First-principles data

Formula	Space group	Case	experimental value	Theory	Result
Tl3NbSe4	I-43m	on the lattice of Tl3VSe4	-	DFT-PBE	wavenumber of the lowest-lying optical phonon at the Brillouin zone centre (negative if imaginary) 30.71 cm-1; ⟨ε$_{∞}$⟩ 8.261; zero-frequency electronic refractive index (directional average) 2.874; birefringence Δn (n$_{e}$ − n$_{o}$) 0.000
4H-germanium	-	+0.75% biaxial strain in the (10-10) plane	-	DFT-PBEsol	wavenumber of the lowest-lying optical phonon at the Brillouin zone centre (negative if imaginary) 47.18 cm-1
SiSn	Fm$\bar{3}$m, cubic	+1.5% biaxial strain in the (001) plane, other dimensions held	-	MACE-MPA-0 (machine-learned potential)	wavenumber of the lowest-lying optical phonon at the Brillouin zone centre (negative if imaginary) 147.5 cm-1
MoCrC$_{2}$Se$_{2}$	P2/m, monoclinic	-	-	SevenNet-0 (machine-learned potential)	wavenumber of the lowest-lying optical phonon at the Brillouin zone centre (negative if imaginary) -65.91 cm-1
L12 NiPt$_{3}$	-	-	-	optB88-vdW	wavenumber of the lowest-lying optical phonon at the Brillouin zone centre (negative if imaginary) 116.6 cm-1
rock-salt lead(II) selenide	-	+1% biaxial strain in the (001) plane	-	revTPSS	wavenumber of the lowest-lying optical phonon at the Brillouin zone centre (negative if imaginary) 44.78 cm-1
MoAl$_{2}$	P4/mmm, tetragonal	-1.5% biaxial strain in the (001) plane	-	DFT-PBE	wavenumber of the lowest-lying optical phonon at the Brillouin zone centre (negative if imaginary) 153.1 cm-1
chalcopyrite cadmium germanium arsenide	-	+1.5% biaxial strain in the (001) plane, other dimensions held	-	DFT-PBEsol	wavenumber of the lowest-lying optical phonon at the Brillouin zone centre (negative if imaginary) 45.18 cm-1
Ni$_{3}$ZnO$_{4}$	Pm$\bar{3}$n, cubic	-	-	DFT-PBE	wavenumber of the lowest-lying optical phonon at the Brillouin zone centre (negative if imaginary) -279.0 cm-1
sulphur	P3$_{1}$21, trigonal	-	-	rSCAN	wavenumber of the lowest-lying optical phonon at the Brillouin zone centre (negative if imaginary) 100.3 cm-1
CdTeMoO$_{6}$	P$\bar{4}$2$_{1}$m, tetragonal	+1% biaxial strain in the (001) plane	-	PBE+D3(BJ)	wavenumber of the lowest-lying optical phonon at the Brillouin zone centre (negative if imaginary) 46.63 cm-1
InGaN$_{2}$	R3m, rhombohedral	-	-	DFT-PBEsol	wavenumber of the lowest-lying optical phonon at the Brillouin zone centre (negative if imaginary) 102.8 cm-1
CaPb$_{3}$I$_{8}$	-	two-dimensional crystal	-	DFT-PBE	wavenumber of the lowest-lying optical phonon at the Brillouin zone centre (negative if imaginary) 23.57 cm-1
Li$_{2}$TaAsO$_{6}$	P4/m, tetragonal	-	-	DFT-PBE	wavenumber of the lowest-lying optical phonon at the Brillouin zone centre (negative if imaginary) -211.4 cm-1
SnIn	C2/m	on the lattice of AgIn	-	revPBE	wavenumber of the lowest-lying optical phonon at the Brillouin zone centre (negative if imaginary) 70.59 cm-1
GeVN2	R-3m	-	-	PET-OMat-S (machine-learned potential)	wavenumber of the lowest-lying optical phonon at the Brillouin zone centre (negative if imaginary) -88.66 cm-1
Ni6InSn	P4/mmm	-	-	MACE-MPA-0 (machine-learned potential)	wavenumber of the lowest-lying optical phonon at the Brillouin zone centre (negative if imaginary) 108.4 cm-1
PbSrSn$_{2}$O$_{6}$	Fm$\bar{3}$m, cubic	-	-	MACE-MPA-0 (machine-learned potential)	wavenumber of the lowest-lying optical phonon at the Brillouin zone centre (negative if imaginary) -177.5 cm-1
trigonal Te	P3121	-2% biaxial strain in the (0001) plane	-	PBE+D3+SOC	wavenumber of the lowest-lying optical phonon at the Brillouin zone centre (negative if imaginary) 68.50 cm-1
SLAO	I4mm, tetragonal	-	-	DFT-r2SCAN	wavenumber of the lowest-lying optical phonon at the Brillouin zone centre (negative if imaginary) 120.8 cm-1
cubic LAO	Pm$\bar{3}$m, cubic	+0.75% biaxial strain in the (001) plane	-	MACE-MPA-0+D3(BJ) (machine-learned potential)	wavenumber of the lowest-lying optical phonon at the Brillouin zone centre (negative if imaginary) 130.7 cm-1
SrAu$_{5}$	P6/mmm, hexagonal	-0.75% uniaxial strain along [0001]	-	DFT (LDA)	wavenumber of the lowest-lying optical phonon at the Brillouin zone centre (negative if imaginary) 37.04 cm-1
willemite-II Si3N4	I-43d	-	Si3N4 (phase not stated): electronic permittivity = 4, refractive index = 2 (at 500 nm)	DFT-PBEsol	wavenumber of the lowest-lying optical phonon at the Brillouin zone centre (negative if imaginary) 273.0 cm-1; ⟨ε$_{∞}$⟩ 4.732; zero-frequency electronic refractive index (directional average) 2.175; birefringence Δn (n$_{e}$ − n$_{o}$) 0.000
Sc2Ge2Se5	P-3m1	-	-	DFT (LDA)	wavenumber of the lowest-lying optical phonon at the Brillouin zone centre (negative if imaginary) 43.63 cm-1
MgCdTe$_{2}$	R3m, rhombohedral	-	-	DFT-PBEsol	wavenumber of the lowest-lying optical phonon at the Brillouin zone centre (negative if imaginary) 32.01 cm-1
trigonal Se	P3221	+1% biaxial strain in the (0001) plane	-	PBE+D3(BJ)	wavenumber of the lowest-lying optical phonon at the Brillouin zone centre (negative if imaginary) 122.6 cm-1
hexagonal diamond silicon	-	+2.4% uniaxial strain along [0001], other dimensions held	-	modified Tersoff (force field)	wavenumber of the lowest-lying optical phonon at the Brillouin zone centre (negative if imaginary) 204.7 cm-1
HfZrV2Si4	Pm	-	-	PET-OMat-S (machine-learned potential)	wavenumber of the lowest-lying optical phonon at the Brillouin zone centre (negative if imaginary) 135.3 cm-1
AgCuIn$_{4}$	I422, tetragonal	+1% uniaxial strain along [001]	-	DFT-r2SCAN	wavenumber of the lowest-lying optical phonon at the Brillouin zone centre (negative if imaginary) 57.92 cm-1
rutile ZnF2	P42/mnm	-	-	PBEsol+D3	wavenumber of the lowest-lying optical phonon at the Brillouin zone centre (negative if imaginary) 31.82 cm-1
Co3RhAl4	Im-3m	-	-	PET-OMat-S (machine-learned potential)	wavenumber of the lowest-lying optical phonon at the Brillouin zone centre (negative if imaginary) 167.7 cm-1
zirconium titanate	Cmmm, orthorhombic	-	ZrTiO4 (Pbcn): refractive index = 2.2 (film, at 500 nm)	DFT-PBE	wavenumber of the lowest-lying optical phonon at the Brillouin zone centre (negative if imaginary) -210.5 cm-1; ⟨ε$_{∞}$⟩ 6.444; zero-frequency electronic refractive index (directional average) 2.538